Task: estimate the MACE-MPA-0 (machine-learned potential) result for ordered RuGe<sub>0.75</sub>Sn<sub>0.25</sub> (space group R3, no. 146) (+2.4% biaxial strain in the (0001) plane).
Answer: strain energy 16.34 meV atom⁻¹ and avg. in-plane stress (+ = tension) 6.715 GPa

Task: estimate the PBE+D3(BJ) result for laitakarite (Bi<sub>4</sub>Se<sub>3</sub>) (+3% biaxial strain in the (11-20) plane, other dimensions held).
Answer: strain energy 14.06 meV atom⁻¹ and avg. in-plane stress (+ = tension) 2.330 GPa

Task: estimate the PET-MAD-S 1.6 (machine-learned potential) result for cubic perovskite CsHgF3 (space group Pm-3m) (+2% biaxial strain in the (001) plane, other dimensions held).
Answer: strain energy 5.915 meV atom⁻¹ and avg. in-plane stress (+ = tension) 2.319 GPa

Task: estimate the PET-OMat-S (machine-learned potential) result for a 2D slab of SbP (+3% biaxial strain in its plane).
Answer: strain energy 12.89 meV atom⁻¹ and average in-plane stress σ<sub>2D</sub> (+ tensile, − compressive) 1.325 N/m

Task: estimate the SevenNet-0 (machine-learned potential) result for monoclinic Li<sub>2</sub>CO<sub>3</sub> (+2.4% biaxial strain in the (001) plane, other dimensions held).
Answer: strain energy 5.636 meV atom⁻¹ and avg. in-plane stress (+ = tension) 3.455 GPa

Q: What does PET-MAD-S 1.6 (machine-learned potential) give for ordered PbSn<sub>2</sub>Se<sub>1.5</sub>Te<sub>1.5</sub> (space group P2/m, no. 10) (-3.6% biaxial strain in the (001) plane, other dimensions held)?
A: The strain energy is 24.68 meV atom⁻¹ and the avg. in-plane stress (+ = tension) is -3.818 GPa.

Task: estimate the PET-OMat-S+D3(BJ) (machine-learned potential) result for ordered Hg<sub>0.5</sub>Cd<sub>0.5</sub>CO<sub>3</sub> (space group R-3, no. 148) (+4.5% biaxial strain in the (0001) plane, other dimensions held).
Answer: strain energy 35.21 meV atom⁻¹ and avg. in-plane stress (+ = tension) 9.161 GPa

Q: What does GGA-PBE give for YSiGeNbS<sub>8</sub> (space group I-4m2, no. 119) (-2% biaxial strain in the (001) plane)?
A: The strain energy is 7.141 meV atom⁻¹ and the avg. in-plane stress (+ = tension) is -2.689 GPa.

Q: What does PET-OMAD-S+D3(BJ) (machine-learned potential) give for CuPt-ordered InP<sub>0.5</sub>As<sub>0.5</sub> (+1.5% biaxial strain in the (0001) plane)?
A: The strain energy is 4.840 meV atom⁻¹ and the avg. in-plane stress (+ = tension) is 1.911 GPa.

Q: What does GGA-PBE give for Ag2ClBr (space group R-3m) (+3% biaxial strain in the (0001) plane)?
A: The strain energy is 4.315 meV atom⁻¹ and the avg. in-plane stress (+ = tension) is 1.021 GPa.

Task: estimate the MACE-MPA-0 (machine-learned potential) result for FePtNi<sub>2</sub> (space group P-6m2, no. 187) (+2.4% uniaxial strain along [1-100], other dimensions held).
Answer: strain energy 6.395 meV atom⁻¹ and applied uniaxial stress (σ > 0 for tension) 6.610 GPa

Task: estimate the SevenNet-l3i5 (machine-learned potential) result for AlGaO<sub>3</sub> (space group R3c, no. 161) (+3.6% biaxial strain in the (0001) plane).
Answer: strain energy 34.38 meV atom⁻¹ and avg. in-plane stress (+ = tension) 15.58 GPa

Q: What does GGA-PBE give for ordered Cs<sub>0.25</sub>K<sub>0.75</sub>HgSb (space group P2/m, no. 10) (+4.5% uniaxial strain along [100]) (remark: doubtful)?
A: The strain energy is 8.739 meV atom⁻¹.

Q: What does PET-OMat-S (machine-learned potential) give for TiNbSi<sub>4</sub> (space group F222, no. 22) (-3.6% biaxial strain in the (010) plane, other dimensions held)?
A: The strain energy is 57.98 meV atom⁻¹ and the avg. in-plane stress (+ = tension) is -19.44 GPa.

Q: What does GGA-PBEsol give for ordered In<sub>0.5</sub>Ga<sub>0.5</sub>P<sub>0.5</sub>Sb<sub>0.5</sub> (space group Pmm2, no. 25) (-1.6% biaxial strain in the (010) plane)?
A: The strain energy is 5.109 meV atom⁻¹ and the avg. in-plane stress (+ = tension) is -1.866 GPa.

Task: estimate the MACE-MPA-0 (machine-learned potential) result for TaVO<sub>5</sub> (space group Pmm2, no. 25) (+4.5% shear strain between [010] and [001]).
Answer: strain energy 4.702 meV atom⁻¹ and shear stress 2.496 GPa

Task: estimate the EAM (force field) result for Ti<sub>3</sub>CuAl<sub>2</sub> (space group P2/m, no. 10) (+4.5% shear strain between [001] and [010]).
Answer: strain energy 2.876 meV atom⁻¹ and shear stress 1.226 GPa

Q: What does MACE-MPA-0 (machine-learned potential) give for Ba<sub>2</sub>LiScO<sub>4</sub> (space group P4/mmm, no. 123) (-0.5% biaxial strain in the (001) plane)?
A: The strain energy is 0.483 meV atom⁻¹ and the avg. in-plane stress (+ = tension) is -0.887 GPa.

Task: estimate the GGA-PBEsol result for LiAgSe (space group P2<sub>1</sub>, no. 4) (+0.5% biaxial strain in the (001) plane).
Answer: strain energy 0.139 meV atom⁻¹ and avg. in-plane stress (+ = tension) 0.313 GPa

Q: What does DFT-LDA give for Al<sub>3</sub>NP<sub>2</sub> (space group P3m1, no. 156) (-3% biaxial strain in the (0001) plane)?
A: The strain energy is 20.27 meV atom⁻¹ and the avg. in-plane stress (+ = tension) is -6.779 GPa.

Q: What does PET-OMAD-S (machine-learned potential) give for TiCoGa<sub>5</sub> (space group P4/mmm, no. 123) (+1% uniaxial strain along [001])?
A: The strain energy is 0.477 meV atom⁻¹ and the applied uniaxial stress (σ > 0 for tension) is 0.998 GPa.

Q: What does PET-MAD-S 1.6 (machine-learned potential) give for NbMoN<sub>2</sub> (space group Cm, no. 8) (-2% biaxial strain in the (001) plane)?
A: The strain energy is 16.74 meV atom⁻¹ and the avg. in-plane stress (+ = tension) is -13.02 GPa.

Q: What does PBE+D3(BJ) give for HfSnS4 (space group P-3m1) (+1.6% biaxial strain in the (0001) plane, other dimensions held)?
A: The strain energy is 5.517 meV atom⁻¹ and the avg. in-plane stress (+ = tension) is 2.513 GPa.

Task: estimate the CHGNet 0.3.0 (machine-learned potential) result for GaAlN2 (space group Pmc21) (-2% uniaxial strain along [010]).
Answer: strain energy 2.628 meV atom⁻¹ and applied uniaxial stress (σ > 0 for tension) -3.774 GPa